Compound; Symmetry; Case; Theory; Remark; Equilibrium Ea for W-vacancy-assisted diffusion from the ground-state site, W-rich [eV]; Activation energy for Si-vacancy-mediated diffusion at equilibrium under W-rich conditions, referenced to the most stable site [eV]; Activation energy for W-vacancy-mediated diffusion at equilibrium under Si-rich conditions, referenced to the most stable site [eV]; Equilibrium Ea for Si-vacancy-assisted diffusion from the ground-state site, Si-rich [eV]
WSi2; I4/mmm; dissolved Ni, rich limits set by the pure elements or spontaneous vacancies, ignoring other compounds; PBEsol on r²SCAN geometries; "the same calculation in r2SCAN missed its lab check; may not be converged with the cell's size; this route is in doubt"; 10.73; 2.56; 8.20; 4.05